First-principles data

Calculations on the reaction Mo(acac)3(g) + 9/2 N2H4(g) → Mo(s) + 9 HCN(g) + 6 CO(g) + 15 H2(g) (acac: acetylacetonate) with RPBE//rev-vdW-DF2 (remark: this method missed its lab check, putting depositions too far uphill) yield an electronic reaction energy of 17.74 eV, a reaction free energy with each gas at 1 bar (200 °C) of -3.05 eV, a reaction free energy with each gas at 1 bar (300 °C) of -6.50 eV and a reaction free energy with each gas at 1 bar (400 °C) of -9.97 eV.